Calculated properties

LDA gives MgCuO2 (P3m1) (P3m1 order with 38% unlike pairs) a total magnetic moment per atom of 0.0 μ_B/atom.